UB12 (Fm-3m), (001) surface, 3.7 Å film by r2SCAN+rVV10 -> surface energy per unit area 4.19 J m-2
Sn2Se3 (R-3c) by HSEsol -> calculated electronic band gap 0.00 eV
InAl₂NP₂ (100) (Imm2), film thickness 7.5 Å by LDA -> ionization potential 5.76 eV
VRh3 (P63/mmc) by vdW-DF-cx (remark: doubtful: it includes the strain energy of another functional's geometry) -> formation energy per atom -0.40 eV/atom
Cu3Ag3Sn2Sb2 (Pm) by AM05 (remark: doubtful: it includes the strain energy of another functional's geometry) -> mixing energy relative to Ag₃SnSb and Cu₃SnSb in the P21/m structure 24.51 meV per atom
Ti₃InS₆ (112̄0) (R3̄), film thickness 11.6 Å by TM (remark: doubtful: it includes the strain energy of another functional's geometry) -> surface energy per unit area 0.50 J m-2
TiTaWAl (110) (P4mm), film thickness 9.2 Å by optB88-vdW -> average DOS within approximately ±0.2 eV of the Fermi level 0.805 states/eV per atom
MnCoPdAu₆ (Cm) by HSE06 -> magnetization M 0.75 μ_B/atom